DFT results

Calculations on Al4PAs2Sb [No. 6] (ε = +2.4% along [001], all other strain components zero) with PBEsol yield a total energy per atom referenced to zero strain of 5.176 meV per atom and a uniaxial tensile stress (negative in compression) of 2.921 GPa.

Calculations on LaScAl2O6 [Imm2] (+1.5% biaxial strain in the (010) plane) with PET-OMat-S+D3(BJ) (machine-learned potential) yield a total energy per atom referenced to zero strain of 5.139 meV per atom and a ⟨σ_∥⟩ (tension positive) of 5.241 GPa.

With PET-OMAD-S (machine-learned potential), we obtain for HfW [No. 221] ((110) in-plane biaxial strain of +2.4%) a total energy per atom referenced to zero strain of 10.10 meV per atom and a ⟨σ_∥⟩ (tension positive) of 3.719 GPa.

Calculations on 6H-zinc monoselenide (ε = +3% along [1-100], all other strain components zero) with Stillinger-Weber (force field) yield a total energy per atom referenced to zero strain of 6.700 meV per atom and a uniaxial tensile stress (negative in compression) of 3.224 GPa.

With r2SCAN, we obtain for cubic sodium monosulfide (+1.6% biaxial strain in (001), no Poisson relaxation) a total energy per atom referenced to zero strain of 2.476 meV per atom and a ⟨σ_∥⟩ (tension positive) of 1.202 GPa.

Calculations on ReWMo2O12 [No. 107] (-1.2% strain applied along the [001] axis) with MACE-MPA-0 (machine-learned potential) yield a total energy per atom referenced to zero strain of 0.876 meV per atom and a uniaxial tensile stress (negative in compression) of -1.685 GPa.

Calculations on Ti3NbO8 [No. 10] ((100) in-plane biaxial strain of -3%) with rVV10 yield a total energy per atom referenced to zero strain of 15.78 meV per atom and a ⟨σ_∥⟩ (tension positive) of -8.143 GPa.

With PBE, we obtain for tetragonal perovskite lead(II) titanate (+1.2% strain applied along the [001] axis) a total energy per atom referenced to zero strain of 0.195 meV per atom and a uniaxial tensile stress (negative in compression) of 0.359 GPa.

Calculations on cubic perovskite SrCoO3 [Pm-3m] (-0.5% biaxial strain in the (001) plane) with PET-OMat-S (machine-learned potential) yield a total energy per atom referenced to zero strain of 0.261 meV per atom and a ⟨σ_∥⟩ (tension positive) of -0.661 GPa.

Calculations on SbI3Cl8 [P-1] (-0.5% uniaxial strain along [100]) with MACE-MPA-0+D3(BJ) (machine-learned potential) yield a total energy per atom referenced to zero strain of 0.037 meV per atom and a uniaxial tensile stress (negative in compression) of -0.072 GPa.

With PET-OMAD-S (machine-learned potential), we obtain for a nanosheet of W2S3Se (isotropic in-plane strain of +1%) a total energy per atom referenced to zero strain of 3.133 meV per atom and a mean in-plane stress (σ_xx + σ_yy)/2 (negative in compression) of 1.693 N/m.

Calculations on KScBr4 [No. 65] (sheared by +4.5% between the [001] and [100] axes) with SevenNet-0 (machine-learned potential) yield a total energy per atom referenced to zero strain of 2.953 meV per atom and a τ_shear of 0.565 GPa.